Simulation summary

1. tetragonal Zr4Ru(101) surface in I4/m, 12.1 Å film: HSEsol (remark: doubtful: it includes the strain energy of another functional's geometry) surface energy 2.15 J/m²
2. tetragonal MoCr4(100) surface in I4/m, 9.7 Å film: r2SCAN meta-GGA (remark: doubtful) shortest distance between two atoms 2.288 Å
3. triclinic Sn2Ge2RuP4 in P1: PBEsol0 (remark: doubtful: it includes the strain energy of another functional's geometry) energy of mixing from Ge4RuP4 and Sn4RuP4 in the P1 structure 36.74 meV/atom
4. hexagonal HfCo6As4 in P-6m2: HSE06 hybrid DFT density of states within about 0.4 eV of the Fermi level 0.444 states/eV per atom